TaW2Mo3 [Pm], +1.5% uniaxial strain along [100], other dimensions held by GGA-PBEsol => mean nearest-neighbour distance 2.712 angstrom, shortest Mo nearest-neighbour distance 2.686 angstrom, longest Mo–X distance (X = first-shell neighbor) 3.236 angstrom
orthorhombic RhPd2Ni [Pmm2], keeping the CoPd2Ni lattice by GGA-PBEsol => mean nearest-neighbour distance 2.560 angstrom, average distance from the Rh site to its 12 nearest neighbors 2.606 angstrom
hexagonal GaCrP [P-62m], keeping the TiCrP lattice by GGA-PBEsol => mean nearest-neighbour distance 2.383 angstrom, average distance from the Ga site to its 11 nearest neighbors 2.622 angstrom
WMoO6 [P4/nmm], +1% biaxial strain in the (001) plane, other dimensions held by r²SCAN => mean nearest-neighbour distance 1.819 angstrom, shortest W nearest-neighbour distance 1.741 angstrom, longest W–X distance (X = first-shell neighbor) 1.916 angstrom
orthorhombic ferric titanate [Cmc21], +3% strain along [100], no Poisson relaxation by GGA-PBE => mean nearest-neighbour distance 1.953 angstrom, shortest Ti nearest-neighbour distance 1.900 angstrom, longest Ti–X distance (X = first-shell neighbor) 2.085 angstrom
TaIr2WO8 [Cmm2], on the lattice of TaNb2WO8 by r²SCAN => mean nearest-neighbour distance 1.990 angstrom, average distance from the Ir site to its 6 nearest neighbors 2.076 angstrom
orthorhombic cadmium selenite [Pnma], applied [010]–[100] shear of +2.25% by GGA-PBEsol => mean nearest-neighbour distance 1.843 angstrom, shortest Se nearest-neighbour distance 1.728 angstrom, longest Se–X distance (X = first-shell neighbor) 1.743 angstrom
tetragonal FePt2 [I4/mmm], keeping the FeNi2 lattice by GGA-PBE => mean nearest-neighbour distance 2.434 angstrom, average distance from the Pt site to its 12 nearest neighbors 2.534 angstrom